Task: estimate the LAK with a full core hole on r2SCAN geometries result for a random O atom in InGaZnO4 quenched into the amorphous state at 270 K ps⁻¹ (defect-free) (remark: such values missed their lab check; a learned potential made the glass).
Answer: mean O K-edge absorption centroid energy of the 5 O atoms bonded to 3 In and 1 Zn (window 528–548 eV, broadening 1 eV, energy scale calibrated to the measured peak of ZnO) 538.17 eV, mean O K-edge absorption centroid energy of the 5 O atoms bonded to 1 In and 2 Ga (window 528–548 eV, broadening 1 eV, energy scale calibrated to the measured peak of ZnO) 538.53 eV, O K-edge XAS centroid (528–548 eV, 1 eV broadening, calibrated to the measured ZnO peak, averaged over the 6 O sites bonded to 1 In, 1 Ga and 1 Zn) 538.47 eV, O K-edge XAS centroid (528–548 eV, 1 eV broadening, calibrated to the measured ZnO peak, averaged over the 7 O sites bonded to 1 In, 1 Ga and 2 Zn) 538.53 eV and mean O K-edge absorption centroid energy of the 5 O atoms bonded to 1 In and 3 Zn (window 528–548 eV, broadening 1 eV, energy scale calibrated to the measured peak of ZnO) 538.47 eV